Calculated properties

1. CaMnO3 [R-3]: PET-OMat-S (machine-learned potential) (remark: without LO-TO splitting) maximum zone-center phonon frequency (no LO-TO splitting) 630 1/cm
2. HgSTeZn [Pmm2, No. 25], +0.8% biaxial strain in the (001) plane: PET-OMat-S+D3(BJ) (machine-learned potential) (remark: without LO-TO splitting) maximum zone-center phonon frequency (no LO-TO splitting) 241 1/cm